{"formula": "tetragonal magnesium tin sulfide MgSn4S5", "sg": "I4/m", "xc": "MACE-MPA-0 (machine-learned potential)", "remark": "doubtful: the cell is unstable against strain in DFT", "G_Hill [GPa]": 8.69, "Young's modulus (Voigt–Reuss–Hill average) [GPa]": 24.13, "elastic tensor component C11 [GPa]": 52.68, "elastic tensor component C12 [GPa]": 16.25, "elastic tensor component C13 [GPa]": 26.85, "elastic tensor component C33 [GPa]": 100.1}
{"formula": "VCu3", "sg": "P63/mmc", "case": "on the lattice of VPd3", "xc": "MACE-MPA-0 (machine-learned potential)", "G_Hill [GPa]": 31.74, "Young's modulus (Voigt–Reuss–Hill average) [GPa]": 78.99, "elastic tensor component C11 [GPa]": 95.89, "elastic tensor component C12 [GPa]": 40.86, "elastic tensor component C13 [GPa]": 17.63, "elastic tensor component C33 [GPa]": 119.0}
{"formula": "trigonal lanthanum magnesium silicide LaMg2Si2", "sg": "P-3m1", "xc": "SevenNet-0 (machine-learned potential)", "G_Hill [GPa]": 23.54, "Young's modulus (Voigt–Reuss–Hill average) [GPa]": 61.29, "elastic tensor component C11 [GPa]": 85.55, "elastic tensor component C12 [GPa]": 33.13, "elastic tensor component C13 [GPa]": 41.43, "elastic tensor component C33 [GPa]": 62.78}
{"formula": "monoclinic intermetallic NbW4Mo", "sg": "C2/m", "xc": "MACE-MPA-0 (machine-learned potential)", "G_Hill [GPa]": 132.1, "Young's modulus (Voigt–Reuss–Hill average) [GPa]": 350.3, "Poisson's ratio (Voigt–Reuss–Hill average)": 0.326, "longitudinal wave speed cL in a polycrystal [km s⁻¹]": 5.718, "speed of sound (shear waves, polycrystal) [km s⁻¹]": 2.904, "Debye temperature from elastic wave velocities [K]": 381.9}
{"formula": "PdP2", "sg": "Pa-3", "xc": "PET-MAD-S 1.6 (machine-learned potential)", "G_Hill [GPa]": 72.36, "Young's modulus (Voigt–Reuss–Hill average) [GPa]": 186.2, "elastic tensor component C11 [GPa]": 283.6, "elastic tensor component C12 [GPa]": 76.46, "elastic tensor component C44 [GPa]": 56.72, "Poisson's ratio (Voigt–Reuss–Hill average)": 0.287}
{"formula": "Ba2SrAl2As4", "sg": "C2/m", "xc": "PET-MAD-S 1.6 (machine-learned potential)", "G_Hill [GPa]": 22.35, "Young's modulus (Voigt–Reuss–Hill average) [GPa]": 56.13, "Poisson's ratio (Voigt–Reuss–Hill average)": 0.256, "longitudinal wave speed cL in a polycrystal [km s⁻¹]": 3.835, "speed of sound (shear waves, polycrystal) [km s⁻¹]": 2.198, "Debye temperature from elastic wave velocities [K]": 237.8}
{"formula": "monoclinic CsO2I", "sg": "C2/c", "xc": "MACE-MPA-0 (machine-learned potential)", "G_Hill [GPa]": 9.36, "Young's modulus (Voigt–Reuss–Hill average) [GPa]": 23.54, "Poisson's ratio (Voigt–Reuss–Hill average)": 0.257, "longitudinal wave speed cL in a polycrystal [km s⁻¹]": 2.449, "speed of sound (shear waves, polycrystal) [km s⁻¹]": 1.401, "Debye temperature from elastic wave velocities [K]": 157.7}
{"formula": "tetragonal barium zirconium tin oxide Ba2ZrSnO6", "sg": "P4/mmm", "xc": "SevenNet-l3i5 (machine-learned potential)", "G_Hill [GPa]": 88.75, "Young's modulus (Voigt–Reuss–Hill average) [GPa]": 221.7, "Poisson's ratio (Voigt–Reuss–Hill average)": 0.249, "longitudinal wave speed cL in a polycrystal [km s⁻¹]": 6.432, "speed of sound (shear waves, polycrystal) [km s⁻¹]": 3.719, "Debye temperature from elastic wave velocities [K]": 498.1}